{"formula": "gas-phase reaction CdF → Cd + F", "xc": "PBE0-D3(BJ)", "interatomic distance from cadmium to the fluorine atom of the leaving ligand in the reactant [Å]": 1.993, "total bond order to the leaving ligand (Wiberg-Mayer analysis)": 0.38, "relaxed force constant (1/compliance constant) of the scissile bond [N/m]": 250, "Σq_Bader over the atoms of the leaving ligand, reactant state [e]": -0.71, "unrelaxed electronic dissociation energy [kJ mol⁻¹]": 248}